Relaxed structures from a DFT study of Ga on As's site near the interface of Al2O3 on As-terminated GaAs(001)

They can include metastable forms and reference structures, such as a clean host or a free molecule. Learned potentials proposed many of the starting structures, and made any amorphous part.

A periodic cell (Al56As55Ga49H4O78, charge +1, net moment 1 μB), relaxed in HSE06:
242
Lattice="11.3358 0 0 0 11.3358 0 -0.0883 -0.3394 31.3893" pbc="T T T"
As 9.623 3.485 0.027
As 1.095 6.51 0.248
As 3.618 3.516 0.253
As 7.551 7.348 0.302
As 0.854 0.402 0.37
H 0.029 5.459 0.513
As 10.32 10.04 0.549
As 4.847 10.173 0.73
As 6.546 0.594 0.909
Ga 8.58 5.305 1.368
Ga 11.163 2.535 1.6
Ga 5.372 2.692 1.74
Ga 2.698 5.272 1.664
Ga 0.029 8.074 1.778
Ga 5.89 8.196 1.858
Ga 2.744 11.032 1.874
Ga 8.558 10.952 2.063
As 7.072 3.993 2.979
As 4.227 6.75 3.012
As 1.321 3.851 3.143
As 9.835 6.692 3.107
As 1.426 9.489 3.228
As 4.118 1.177 3.272
As 9.923 1.178 3.27
As 7.123 9.559 3.446
Ga 11.268 5.296 4.53
Ga 5.65 5.355 4.459
Ga 8.4 2.591 4.551
Ga 2.858 8.07 4.58
Ga 11.317 10.979 4.596
Ga 2.712 2.545 4.685
Ga 8.538 8.06 4.692
Ga 5.583 11.057 4.662
As 7.028 1.154 6.029
As 9.851 3.937 6.015
As 4.24 3.979 5.973
As 1.385 6.689 5.979
As 7.022 6.7 6.03
As 4.178 9.564 6.02
As 9.922 9.563 6.039
As 1.357 1.04 6.06
Ga 11.244 2.457 7.411
Ga 2.841 5.357 7.42
Ga -0.009 8.116 7.408
Ga 5.626 8.174 7.416
Ga 8.468 11.021 7.399
Ga 5.657 2.635 7.47
Ga 8.468 5.338 7.452
Ga 2.721 10.917 7.504
Ga 4.351 0.95 8.648
As 1.385 3.897 8.795
As 9.894 6.753 8.837
As 7.046 9.605 8.835
As 9.861 1.073 8.874
As 7.091 3.96 8.893
As 4.22 6.778 8.867
As 1.336 9.489 8.879
Ga 11.265 10.937 10.247
Ga 8.466 2.503 10.297
Ga 11.29 5.329 10.286
Ga 5.667 5.391 10.262
Ga 2.798 8.154 10.309
Ga 8.486 8.166 10.289
Ga 5.721 10.992 10.406
Ga 2.614 2.704 10.509
As 1.391 0.981 11.667
As 9.851 3.948 11.708
As 4.285 3.972 11.71
As 1.393 6.702 11.714
As 7.092 6.751 11.727
As 4.223 9.594 11.707
As 9.868 9.566 11.736
As 7.125 1.091 11.783
Ga 11.253 2.457 13.021
Ga 5.706 2.56 13.138
Ga 11.264 8.083 13.114
Ga 5.704 8.218 13.094
Ga 2.804 5.332 13.193
Ga 8.458 5.339 13.247
Ga 2.852 10.998 13.177
Ga 8.516 10.97 13.248
As 1.37 3.767 14.436
As 4.261 1.196 14.498
As 4.311 6.819 14.51
As 1.381 9.489 14.468
As 9.976 1.086 14.562
As 7.041 9.547 14.633
As 7.05 3.903 14.692
As 9.907 6.74 14.673
Ga 11.229 5.045 15.906
Ga 2.842 8.184 15.925
Ga 0.124 10.962 15.934
Ga 5.672 11.146 15.922
Ga 2.798 2.498 16.007
Ga 5.506 5.319 16.044
Ga 8.544 2.437 16.097
Ga 8.545 8.231 16.154
As 1.933 6.072 16.988
As 3.706 10.212 17.158
As 9.554 10.182 17.158
As 1.872 0.606 17.403
As 3.696 4.362 17.434
As 7.039 1.046 17.549
As 10.149 3.59 17.503
As 7.065 6.682 17.52
H 5.946 2.139 17.698
H 1.47 6.349 18.397
Al 8.715 5.198 18.603
Al 10.026 9.842 19.434
Al 4.237 10.251 19.518
O 9.744 6.103 19.706
Al 6.387 7.384 19.742
O 10.888 8.329 19.952
O 5.052 8.712 20.012
O 5.313 0.278 20.1
O 8.198 4.32 20.15
O 8.392 10.125 20.124
O 2.223 7.469 20.244
O 2.563 10.293 20.174
Al 7.266 0.117 20.328
O 2.727 1.971 20.275
Al 1.479 0.556 20.44
O 5.48 3.236 20.429
Al 1.179 9.06 20.404
O 0.06 10.644 20.423
O 5.121 6.245 20.461
O 8.256 1.59 20.571
Al 4.443 1.784 20.589
O 0.26 1.949 20.619
O 0.36 4.618 20.633
Al 3.931 7.538 20.714
Al 7.251 3.06 20.821
O 2.845 4.665 20.821
Al 1.553 5.89 20.818
O 7.742 7.736 20.799
Al 9.892 4.751 20.939
Al 9.591 7.414 20.927
Al 1.534 3.251 20.958
Al 4.595 4.683 21.148
Al 9.986 1.652 21.3
Al 7.87 9.223 21.875
O 9.691 3.261 22.072
O 9.605 8.896 22.146
O 7.21 10.907 22.134
O 9.74 6.05 22.183
O 1.056 9.037 22.176
O 1.781 0.608 22.296
O 4.401 1.694 22.356
O 3.762 7.713 22.446
Al 10.932 10.113 22.396
O 10.147 0.393 22.505
O 1.328 6.356 22.527
O 7.012 2.901 22.594
O 1.479 3.432 22.898
O 4.853 4.515 22.861
O 4.151 10.238 22.933
Al 3.414 0.383 23.036
Al 2.072 7.903 23.027
O 6.678 8.514 23.17
Al 4.938 8.805 23.274
Al 5.451 2.608 23.448
Al 8.568 3.055 23.423
Al 1.348 1.787 23.579
Al 1.31 5.045 23.718
Al 7.518 0.219 23.763
Al 9.537 5.926 23.91
O 8.643 1.541 24.234
O 11.208 10.323 24.195
O 6.017 0.932 24.365
O 8.487 4.504 24.367
Al 10.051 0.401 24.538
O 2.743 1.125 24.504
O 8.756 7.387 24.46
O -0.032 1.791 24.614
Al 4.606 5.048 24.596
O 2.764 5.593 24.591
O 8.663 10.409 24.565
O 11.099 5.355 24.657
O 2.063 8.48 24.677
Al 6.741 7.662 24.823
O 4.93 8.241 24.943
O 4.968 3.316 24.955
O 6.285 5.932 25.021
Al 9.121 8.882 25.342
Al 0.783 9.514 25.406
Al 7.496 4.889 25.834
Al 3.485 9.001 25.81
O 4.248 10.595 25.942
Al 5.608 0.365 25.996
Al 2.858 0.539 26.19
O 7.577 8.514 26.263
O 10.732 8.745 26.293
Al -0.016 1.976 26.391
Al 2.739 6.026 26.377
O 1.919 10.336 26.4
O 10.307 0.511 26.508
O 4.155 5.034 26.481
Al 10.825 5.112 26.494
O 8.99 5.608 26.6
Al 4.739 3.383 26.729
O 4.457 1.511 26.834
O 1.705 1.858 26.825
O 6.984 0.054 26.922
O 10.624 3.456 26.974
O 6.558 3.837 26.965
O 1.145 5.605 26.958
O 3.172 7.676 26.966
Al 7.716 8.398 27.988
Al 11.118 8.679 28.108
Al 10.33 0.309 28.275
O 3.788 3.154 28.416
Al 8.833 5.647 28.375
O 7.429 6.734 28.489
Al 6.942 0.133 28.634
Al 1.71 2.344 28.568
O 10.554 5.508 28.638
O 9.409 8.601 28.618
Al 4.451 1.399 28.738
O 11.204 1.763 28.734
Al 6.813 3.571 28.734
O 1.044 7.615 28.679
O 0.194 10.335 28.666
Al 2.962 7.705 28.757
O 8.482 4.021 28.879
Al 1.053 5.733 28.886
O 5.143 -0.239 28.991
O 6.244 1.926 28.985
Al 10.55 3.535 29.047
O 8.801 0.01 29.109
O 2.665 0.891 29.07
O 1.069 3.889 29.136
O 2.914 5.896 29.073
O 7.109 9.532 29.215
O 4.842 7.791 29.294
O 5.672 4.864 29.411
O 2.943 9.426 29.374
Al 1.754 10.743 29.546
Al 3.912 4.489 29.621
Al 6.112 6.577 29.738
Al 4.758 9.548 29.729
Al 8.795 9.726 29.949
H 6.829 0.434 30.845

A periodic cell (Al56As55Ga49H4O78), relaxed in HSE06:
242
Lattice="11.3358 0 0 0 11.3358 0 -0.0883 -0.3394 31.3893" pbc="T T T"
As 9.616 3.485 0.011
As 3.619 3.514 0.244
As 1.086 6.51 0.235
As 7.556 7.357 0.286
As 0.856 0.408 0.365
H 0.021 5.46 0.5
As 10.325 10.043 0.542
As 4.843 10.182 0.725
As 6.544 0.6 0.9
Ga 8.577 5.308 1.367
Ga 11.156 2.544 1.594
Ga 5.371 2.696 1.745
Ga 2.695 5.278 1.654
Ga 0.03 8.076 1.778
Ga 5.891 8.206 1.846
Ga 2.74 11.037 1.881
Ga 8.555 10.953 2.054
As 7.072 4.003 2.973
As 4.224 6.766 2.987
As 1.312 3.862 3.127
As 9.833 6.695 3.103
As 9.915 1.184 3.25
As 1.42 9.492 3.228
As 4.118 1.181 3.273
As 7.126 9.558 3.436
Ga 5.644 5.38 4.445
Ga 11.267 5.302 4.538
Ga 8.399 2.588 4.552
Ga 2.866 8.077 4.583
Ga 11.297 10.985 4.589
Ga 2.699 2.559 4.676
Ga 8.537 8.063 4.701
Ga 5.591 11.055 4.668
As 4.235 4.009 5.931
As 1.335 1.045 6.03
As 7.032 1.164 6.02
As 9.846 3.942 6.015
As 1.382 6.698 5.981
As 7.017 6.708 6.035
As 4.178 9.568 6.018
As 9.913 9.569 6.048
Ga 11.242 2.454 7.41
Ga 5.568 2.6 7.429
Ga 2.843 5.355 7.417
Ga -0.003 8.129 7.425
Ga 5.634 8.197 7.435
Ga 8.439 11.013 7.419
Ga 8.454 5.328 7.467
Ga 2.757 10.999 7.48
Ga 4.354 0.97 8.692
As 1.412 3.866 8.802
As 9.896 6.746 8.843
As 9.858 1.066 8.877
As 7.057 3.921 8.861
As 4.224 6.775 8.869
As 1.371 9.517 8.855
As 7.009 9.636 8.887
Ga 11.276 10.924 10.242
Ga 8.438 2.485 10.295
Ga 11.301 5.309 10.282
Ga 5.674 5.368 10.253
Ga 2.807 8.168 10.309
Ga 8.47 8.173 10.28
Ga 5.588 11.111 10.412
Ga 2.658 2.646 10.513
As 1.388 0.962 11.687
As 9.85 3.926 11.701
As 4.295 3.958 11.723
As 1.403 6.694 11.709
As 7.096 6.731 11.729
As 4.247 9.563 11.736
As 9.873 9.553 11.738
As 7.135 1.058 11.808
Ga 11.249 2.439 13.025
Ga 5.726 2.542 13.143
Ga 11.267 8.067 13.11
Ga 5.701 8.188 13.103
Ga 2.809 5.319 13.191
Ga 8.463 5.32 13.243
Ga 2.857 10.961 13.181
Ga 8.526 10.965 13.254
As 1.371 3.753 14.441
As 4.266 1.177 14.502
As 4.315 6.792 14.53
As 1.378 9.468 14.486
As 9.985 1.072 14.583
As 7.048 9.527 14.636
As 7.057 3.886 14.71
As 9.912 6.72 14.676
Ga 11.233 5.027 15.913
Ga 2.842 8.158 15.934
Ga 0.129 10.95 15.944
Ga 5.674 11.122 15.924
Ga 2.803 2.479 16.006
Ga 8.551 2.422 16.112
Ga 5.503 5.291 16.056
Ga 8.545 8.215 16.146
As 1.939 6.043 17.011
As 3.705 10.193 17.166
As 9.555 10.165 17.162
As 1.878 0.589 17.417
As 10.147 3.586 17.524
As 3.698 4.33 17.452
As 7.06 6.675 17.526
As 7.045 1.016 17.566
H 5.949 2.105 17.733
H 1.466 6.303 18.422
Al 8.713 5.203 18.607
Al 10.033 9.838 19.431
Al 4.238 10.252 19.517
O 9.744 6.108 19.711
Al 6.393 7.385 19.742
O 10.896 8.329 19.964
O 5.06 8.717 20.023
O 5.306 0.281 20.102
O 8.402 10.127 20.131
O 8.195 4.33 20.162
O 2.569 10.295 20.186
Al 7.271 0.125 20.296
O 2.727 1.98 20.279
O 2.229 7.477 20.251
Al 1.481 0.562 20.428
O 5.481 3.239 20.431
Al 1.184 9.065 20.409
O 0.062 10.647 20.427
O 5.123 6.249 20.465
O 8.26 1.598 20.57
Al 4.443 1.787 20.586
O 0.261 1.954 20.618
O 0.36 4.623 20.639
Al 3.937 7.543 20.717
Al 7.251 3.063 20.822
O 2.844 4.671 20.825
Al 1.552 5.897 20.813
O 7.745 7.742 20.804
Al 9.891 4.756 20.941
Al 9.593 7.418 20.933
Al 1.534 3.256 20.959
Al 4.594 4.686 21.145
Al 9.987 1.658 21.297
Al 7.874 9.238 21.867
O 9.695 3.265 22.075
O 7.209 10.92 22.123
O 9.742 6.053 22.188
O 9.606 8.902 22.152
O 1.058 9.043 22.181
O 1.777 0.616 22.294
O 4.401 1.697 22.354
O 3.766 7.718 22.449
Al 10.934 10.121 22.393
O 10.148 0.401 22.505
O 1.329 6.361 22.526
O 7.012 2.903 22.595
O 1.477 3.437 22.902
O 4.854 4.519 22.859
O 4.144 10.243 22.946
Al 3.408 0.389 23.031
Al 2.074 7.907 23.027
O 6.68 8.527 23.169
Al 4.94 8.813 23.274
Al 5.451 2.61 23.447
Al 8.569 3.06 23.422
Al 1.345 1.792 23.581
Al 1.308 5.052 23.718
Al 7.519 0.227 23.752
Al 9.536 5.93 23.914
O 8.642 1.547 24.234
O 11.207 10.329 24.194
O 6.019 0.938 24.364
O 8.485 4.508 24.366
Al 10.05 0.408 24.54
O 2.743 1.13 24.501
O 8.753 7.393 24.458
O -0.032 1.795 24.621
Al 4.605 5.053 24.592
O 2.764 5.599 24.589
O 8.662 10.416 24.56
O 11.098 5.363 24.662
O 2.062 8.483 24.677
Al 6.743 7.669 24.818
O 4.932 8.248 24.942
O 4.962 3.32 24.951
O 6.284 5.938 25.016
Al 9.121 8.89 25.336
Al 0.782 9.519 25.403
Al 7.493 4.895 25.833
Al 3.486 9.009 25.808
O 4.251 10.601 25.946
Al 5.611 0.371 25.997
Al 2.859 0.546 26.188
O 7.576 8.524 26.258
O 10.73 8.749 26.288
Al -0.018 1.979 26.403
Al 2.74 6.032 26.377
O 1.921 10.343 26.393
O 10.304 0.512 26.506
O 4.156 5.04 26.477
Al 10.825 5.122 26.504
O 8.985 5.617 26.594
Al 4.736 3.388 26.725
O 4.459 1.519 26.833
O 1.71 1.868 26.818
O 6.987 0.064 26.924
O 10.617 3.463 26.97
O 6.554 3.84 26.959
O 1.149 5.609 26.957
O 3.174 7.682 26.961
Al 7.714 8.406 27.982
Al 11.115 8.684 28.106
Al 10.329 0.31 28.275
O 3.771 3.16 28.41
Al 8.828 5.658 28.371
O 7.419 6.742 28.474
Al 6.941 0.135 28.637
Al 1.727 2.358 28.561
O 10.552 5.52 28.617
O 9.406 8.604 28.612
Al 4.449 1.404 28.74
O 11.21 1.766 28.713
Al 6.808 3.58 28.732
O 1.044 7.622 28.672
O 0.195 10.339 28.658
Al 2.962 7.712 28.753
O 8.473 4.035 28.87
Al 1.052 5.742 28.893
O 5.141 -0.234 28.985
O 6.237 1.935 28.981
Al 10.551 3.536 29.046
O 8.801 0.011 29.108
O 2.666 0.893 29.059
O 1.067 3.896 29.129
O 2.915 5.903 29.067
O 7.107 9.539 29.208
O 4.838 7.8 29.287
O 5.665 4.871 29.399
O 2.94 9.433 29.366
Al 1.751 10.75 29.548
Al 3.908 4.494 29.623
Al 6.109 6.584 29.732
Al 4.751 9.555 29.73
Al 8.791 9.724 29.954
H 6.827 0.442 30.834

A periodic cell (Al56As55Ga49H4O78, charge -1, net moment 1 μB), relaxed in HSE06:
242
Lattice="11.3358 0 0 0 11.3358 0 -0.0883 -0.3394 31.3893" pbc="T T T"
As 9.625 3.475 0.009
As 3.632 3.499 0.235
As 1.096 6.499 0.233
As 7.571 7.352 0.274
As 0.87 0.401 0.364
H 0.03 5.449 0.494
As 10.341 10.033 0.534
As 4.857 10.17 0.725
As 6.56 0.587 0.898
Ga 8.586 5.3 1.374
Ga 11.169 2.539 1.599
Ga 5.383 2.682 1.75
Ga 2.706 5.262 1.655
Ga 0.043 8.066 1.783
Ga 5.905 8.19 1.846
Ga 2.754 11.026 1.885
Ga 8.575 10.941 2.058
As 7.083 3.991 2.974
As 4.239 6.744 2.982
As 1.324 3.853 3.131
As 9.846 6.684 3.103
As 9.94 1.172 3.247
As 1.435 9.48 3.23
As 4.13 1.169 3.276
As 7.143 9.543 3.431
Ga 5.644 5.354 4.462
Ga 8.424 2.575 4.552
Ga 11.278 5.295 4.553
Ga 2.882 8.057 4.585
Ga -0.012 10.983 4.607
Ga 2.711 2.548 4.69
Ga 8.548 8.05 4.71
Ga 5.61 11.039 4.675
As 7.064 1.151 6.003
As 9.859 3.929 6.023
As 4.248 3.982 5.954
As 1.398 6.686 5.99
As 7.028 6.687 6.036
As 4.193 9.544 6.008
As 9.932 9.556 6.048
As 1.361 1.034 6.053
Ga 5.581 2.518 7.436
Ga 11.281 2.47 7.439
Ga 2.824 5.312 7.445
Ga 0.012 8.123 7.441
Ga 5.637 8.171 7.438
Ga 8.462 11.008 7.421
Ga 8.457 5.311 7.482
Ga 2.832 10.995 7.498
Ga 4.244 1.084 8.794
As 9.875 1.064 8.883
As 1.415 3.857 8.865
As 7.043 3.904 8.861
As 9.898 6.74 8.85
As 4.222 6.755 8.874
As 1.384 9.529 8.856
As 7.031 9.611 8.872
Ga 8.439 2.486 10.293
Ga 5.652 5.335 10.279
Ga 11.305 5.297 10.277
Ga 2.801 8.16 10.307
Ga 8.473 8.163 10.281
Ga 11.305 10.94 10.271
Ga 2.857 2.443 10.362
Ga 5.609 11.08 10.353
As 1.371 1.018 11.704
As 9.838 3.934 11.709
As 4.237 3.958 11.734
As 1.387 6.698 11.716
As 7.08 6.733 11.728
As 4.232 9.583 11.72
As 9.864 9.562 11.736
As 7.106 1.066 11.79
Ga 11.234 2.439 13.029
Ga 5.696 2.568 13.122
Ga 11.255 8.076 13.109
Ga 5.68 8.198 13.093
Ga 2.803 5.32 13.185
Ga 8.447 5.322 13.241
Ga 2.82 10.984 13.156
Ga 8.506 10.978 13.24
As 1.353 3.763 14.448
As 4.255 1.18 14.499
As 4.292 6.807 14.536
As 1.368 9.478 14.488
As 9.954 1.089 14.588
As 7.033 9.534 14.631
As 7.04 3.885 14.713
As 9.902 6.722 14.679
Ga 11.221 5.028 15.92
Ga 2.823 8.166 15.939
Ga 0.108 10.964 15.935
Ga 5.655 11.123 15.921
Ga 2.793 2.486 16
Ga 5.485 5.297 16.045
Ga 8.532 2.428 16.119
Ga 8.533 8.22 16.134
As 1.927 6.044 17.026
As 3.683 10.201 17.17
As 9.544 10.164 17.162
As 1.858 0.598 17.425
As 10.128 3.59 17.538
As 3.69 4.334 17.455
As 7.048 6.681 17.524
As 7.031 1.008 17.58
H 5.931 2.089 17.77
H 1.452 6.285 18.445
Al 8.7 5.214 18.606
Al 10.033 9.839 19.423
Al 4.231 10.259 19.511
O 9.736 6.118 19.712
Al 6.392 7.392 19.738
O 10.896 8.333 19.97
O 5.059 8.727 20.025
O 5.294 0.286 20.105
O 8.406 10.134 20.134
O 8.183 4.346 20.173
O 2.567 10.302 20.194
Al 7.271 0.136 20.264
O 2.723 1.992 20.28
O 2.229 7.489 20.255
Al 1.476 0.571 20.408
O 5.477 3.245 20.434
Al 1.184 9.074 20.41
O 0.058 10.652 20.428
O 5.121 6.257 20.468
O 8.26 1.607 20.569
Al 4.438 1.793 20.582
O 0.257 1.963 20.615
O 0.355 4.631 20.641
Al 3.937 7.552 20.716
Al 7.246 3.069 20.821
O 2.84 4.68 20.827
Al 1.548 5.906 20.804
O 7.741 7.751 20.806
Al 9.885 4.764 20.936
Al 9.588 7.426 20.935
Al 1.529 3.264 20.957
Al 4.59 4.694 21.141
Al 9.984 1.666 21.293
Al 7.873 9.254 21.857
O 9.693 3.272 22.074
O 7.204 10.932 22.114
O 9.74 6.059 22.189
O 9.603 8.91 22.155
O 1.056 9.052 22.182
O 1.769 0.624 22.288
O 4.396 1.701 22.353
O 3.766 7.725 22.45
Al 10.931 10.131 22.387
O 10.145 0.411 22.505
O 1.327 6.368 22.522
O 7.009 2.907 22.596
O 1.472 3.443 22.902
O 4.851 4.526 22.857
Al 3.399 0.395 23.023
Al 2.073 7.913 23.022
O 4.133 10.247 22.963
O 6.68 8.539 23.169
Al 4.939 8.82 23.273
Al 5.448 2.61 23.445
Al 8.567 3.066 23.42
Al 1.339 1.797 23.578
Al 7.517 0.234 23.743
Al 1.306 5.059 23.714
Al 9.536 5.935 23.914
O 8.639 1.554 24.233
O 11.203 10.335 24.191
O 6.019 0.942 24.364
O 8.484 4.513 24.365
Al 10.048 0.414 24.538
O 2.739 1.135 24.498
O 8.752 7.397 24.457
O -0.034 1.799 24.623
Al 4.603 5.057 24.589
O 2.762 5.602 24.588
O 8.658 10.424 24.556
O 11.098 5.369 24.661
O 2.058 8.483 24.675
Al 6.742 7.676 24.815
O 4.959 3.324 24.948
O 4.93 8.252 24.941
O 6.285 5.944 25.014
Al 9.12 8.897 25.33
Al 0.78 9.523 25.397
Al 7.494 4.901 25.833
Al 3.483 9.015 25.805
O 4.253 10.604 25.949
Al 5.614 0.375 25.997
Al 2.862 0.551 26.185
O 7.576 8.532 26.253
O 10.73 8.753 26.284
Al -0.019 1.98 26.407
Al 2.74 6.035 26.377
O 1.923 10.346 26.383
O 10.302 0.512 26.505
O 4.158 5.045 26.473
Al 10.825 5.124 26.507
O 8.986 5.622 26.594
Al 4.735 3.391 26.723
O 4.461 1.523 26.83
O 1.712 1.873 26.813
O 6.989 0.069 26.926
O 10.614 3.465 26.967
O 6.554 3.843 26.955
O 1.149 5.611 26.957
O 3.173 7.686 26.957
Al 7.715 8.409 27.977
Al 11.115 8.685 28.105
Al 10.33 0.307 28.275
O 3.77 3.163 28.404
Al 8.828 5.663 28.372
O 7.416 6.743 28.462
Al 6.943 0.136 28.641
Al 1.731 2.36 28.558
O 10.553 5.522 28.615
O 9.405 8.603 28.608
Al 4.45 1.407 28.743
O 11.213 1.766 28.702
Al 6.808 3.583 28.729
O 1.046 7.625 28.669
Al 2.966 7.714 28.749
O 0.2 10.339 28.651
O 8.472 4.04 28.868
Al 1.053 5.744 28.9
O 5.143 -0.231 28.985
O 2.668 0.892 29.049
O 6.238 1.939 28.977
O 8.803 0.005 29.107
Al 10.553 3.536 29.053
O 1.068 3.896 29.124
O 2.918 5.904 29.06
O 7.106 9.539 29.204
O 4.841 7.799 29.28
O 5.664 4.874 29.392
O 2.945 9.433 29.359
Al 3.909 4.493 29.625
Al 1.754 10.749 29.551
Al 6.112 6.586 29.729
Al 4.757 9.556 29.73
Al 8.79 9.717 29.961
H 6.844 0.427 30.83

A periodic cell (Al56As55Ga49H4O78, charge -2), relaxed in HSE06:
242
Lattice="11.3358 0 0 0 11.3358 0 -0.0883 -0.3394 31.3893" pbc="T T T"
As 9.626 3.47 0.007
As 3.637 3.49 0.228
As 1.1 6.494 0.23
As 7.578 7.351 0.266
As 0.874 0.4 0.363
H 0.03 5.448 0.487
As 10.349 10.028 0.531
As 4.862 10.166 0.726
As 6.567 0.581 0.897
Ga 8.589 5.294 1.382
Ga 11.171 2.539 1.605
Ga 2.708 5.253 1.659
Ga 5.384 2.673 1.756
Ga 0.052 8.063 1.789
Ga 5.91 8.183 1.849
Ga 2.759 11.024 1.89
Ga 8.583 10.933 2.062
As 7.082 3.983 2.976
As 4.243 6.736 2.979
As 1.326 3.849 3.134
As 9.852 6.679 3.101
As 9.947 1.167 3.247
As 1.445 9.478 3.233
As 4.134 1.164 3.283
As 7.149 9.535 3.432
Ga 5.637 5.339 4.476
Ga 8.423 2.562 4.561
Ga 11.281 5.293 4.565
Ga 2.896 8.058 4.596
Ga 0.001 10.986 4.621
Ga 2.713 2.545 4.705
Ga 8.553 8.042 4.719
Ga 5.618 11.028 4.691
As 7.069 1.14 6.014
As 9.853 3.924 6.022
As 4.248 3.97 5.974
As 1.404 6.689 5.99
As 7.029 6.672 6.034
As 4.199 9.541 6.025
As 9.945 9.55 6.046
As 1.369 1.034 6.071
Ga 5.651 8.159 7.449
Ga 8.469 10.986 7.433
Ga 5.563 2.475 7.465
Ga 11.279 2.48 7.452
Ga 2.808 5.304 7.461
Ga 8.453 5.3 7.497
Ga 0.021 8.124 7.456
Ga 2.868 11.024 7.536
Ga 4.249 1.091 8.881
As 9.875 1.059 8.888
As 1.362 3.898 8.883
As 7.035 3.891 8.869
As 4.221 6.747 8.88
As 9.9 6.736 8.852
As 1.396 9.537 8.863
As 7.084 9.551 8.879
Ga 2.844 2.438 10.244
Ga 5.64 11.057 10.232
Ga 8.431 2.473 10.308
Ga 5.64 5.317 10.297
Ga 11.285 5.312 10.275
Ga 8.493 8.136 10.281
Ga 2.81 8.165 10.321
Ga -0.022 10.944 10.288
As 1.372 1.05 11.695
As 4.199 3.94 11.721
As 9.832 3.932 11.718
As 1.383 6.699 11.721
As 7.079 6.724 11.735
As 4.265 9.594 11.699
As 9.865 9.555 11.742
As 7.094 1.031 11.777
Ga 11.23 2.429 13.029
Ga 5.681 2.553 13.085
Ga 11.259 8.079 13.112
Ga 5.668 8.196 13.085
Ga 2.828 10.992 13.115
Ga 2.808 5.314 13.177
Ga 8.439 5.312 13.242
Ga 8.503 10.986 13.233
As 4.253 1.175 14.497
As 1.348 3.762 14.452
As 4.287 6.803 14.542
As 1.378 9.489 14.48
As 9.949 1.089 14.598
As 7.032 9.528 14.627
As 7.026 3.866 14.706
As 9.901 6.715 14.683
Ga 11.219 5.023 15.925
Ga 2.818 8.164 15.934
Ga 0.111 10.967 15.929
Ga 5.65 11.113 15.915
Ga 2.792 2.484 15.994
Ga 5.477 5.283 16.037
Ga 8.525 2.426 16.119
Ga 8.529 8.215 16.123
As 1.927 6.036 17.039
As 3.677 10.197 17.174
As 9.55 10.155 17.16
As 1.856 0.596 17.435
As 10.116 3.59 17.548
As 3.691 4.324 17.461
As 7.04 6.68 17.523
As 7.029 0.993 17.588
H 5.927 2.068 17.796
H 1.449 6.26 18.464
Al 8.693 5.22 18.605
Al 10.038 9.838 19.415
Al 4.232 10.261 19.505
O 9.732 6.123 19.713
Al 6.396 7.394 19.733
O 10.901 8.334 19.978
O 5.064 8.732 20.031
O 5.288 0.288 20.108
O 8.416 10.138 20.138
Al 7.275 0.142 20.234
O 8.177 4.356 20.182
O 2.571 10.305 20.202
O 2.723 2 20.284
O 2.233 7.497 20.261
Al 1.477 0.576 20.39
O 5.477 3.247 20.437
Al 1.188 9.08 20.411
O 0.058 10.654 20.43
O 5.123 6.261 20.473
O 8.263 1.612 20.569
Al 4.438 1.795 20.579
O 0.257 1.967 20.614
O 0.354 4.636 20.644
Al 3.942 7.557 20.717
Al 7.246 3.072 20.82
O 2.838 4.685 20.831
Al 1.548 5.913 20.795
O 7.742 7.757 20.808
Al 9.883 4.768 20.932
Al 9.588 7.43 20.936
Al 1.528 3.269 20.956
Al 4.589 4.697 21.138
Al 9.984 1.67 21.289
Al 7.875 9.265 21.849
O 9.695 3.276 22.075
O 7.204 10.939 22.107
O 9.741 6.062 22.19
O 9.603 8.915 22.16
O 1.058 9.057 22.185
O 1.766 0.63 22.285
O 4.397 1.702 22.353
Al 10.933 10.137 22.381
O 10.146 0.417 22.505
O 1.329 6.371 22.519
O 3.77 7.728 22.451
O 7.01 2.909 22.597
O 1.47 3.447 22.904
O 4.85 4.528 22.855
Al 3.394 0.398 23.018
Al 2.075 7.916 23.019
O 4.127 10.249 22.979
O 6.682 8.547 23.17
Al 4.941 8.824 23.274
Al 5.448 2.611 23.444
Al 8.568 3.069 23.418
Al 1.337 1.799 23.577
Al 7.518 0.238 23.735
Al 1.305 5.064 23.711
Al 9.538 5.938 23.914
O 8.64 1.558 24.233
O 11.202 10.338 24.189
O 6.022 0.945 24.365
O 8.485 4.516 24.366
Al 10.048 0.418 24.537
O 2.739 1.138 24.496
O 8.753 7.4 24.457
O -0.033 1.8 24.626
Al 4.603 5.059 24.587
O 2.762 5.604 24.588
O 8.658 10.429 24.555
O 11.099 5.374 24.662
O 2.058 8.482 24.673
Al 6.743 7.68 24.813
O 4.958 3.326 24.947
O 4.932 8.254 24.941
O 6.287 5.947 25.012
Al 9.121 8.902 25.326
Al 0.78 9.524 25.393
Al 7.495 4.906 25.834
Al 3.483 9.019 25.802
Al 5.617 0.377 25.999
O 4.257 10.607 25.953
Al 2.864 0.555 26.183
O 7.577 8.538 26.25
O 10.73 8.756 26.281
Al -0.019 1.981 26.412
Al 2.74 6.037 26.378
O 1.926 10.349 26.374
O 10.301 0.511 26.504
O 4.16 5.048 26.47
Al 10.827 5.128 26.51
O 8.988 5.627 26.593
Al 4.737 3.394 26.723
O 4.464 1.526 26.829
O 1.714 1.877 26.81
O 6.991 0.073 26.93
O 10.612 3.468 26.962
O 6.555 3.845 26.953
O 1.151 5.613 26.957
O 3.174 7.689 26.954
Al 7.715 8.413 27.975
Al 11.116 8.687 28.105
Al 10.331 0.305 28.276
O 3.768 3.167 28.399
Al 8.829 5.669 28.373
O 7.412 6.746 28.452
Al 6.944 0.138 28.646
Al 1.735 2.362 28.556
O 10.555 5.527 28.612
O 9.405 8.602 28.604
O 0.205 10.34 28.645
Al 4.451 1.411 28.747
O 11.214 1.768 28.691
Al 6.808 3.588 28.73
O 1.048 7.627 28.665
Al 2.969 7.716 28.748
O 8.471 4.047 28.865
Al 1.054 5.748 28.907
O 5.144 -0.228 28.985
O 2.669 0.891 29.041
O 6.239 1.944 28.975
O 8.805 0.002 29.107
Al 10.553 3.537 29.061
O 1.068 3.897 29.12
O 2.921 5.906 29.055
O 7.105 9.54 29.2
O 4.841 7.802 29.276
O 5.664 4.878 29.386
O 2.947 9.436 29.355
Al 3.909 4.494 29.628
Al 1.756 10.75 29.556
Al 6.114 6.589 29.728
Al 4.759 9.558 29.734
Al 8.787 9.713 29.968
H 6.854 0.421 30.827
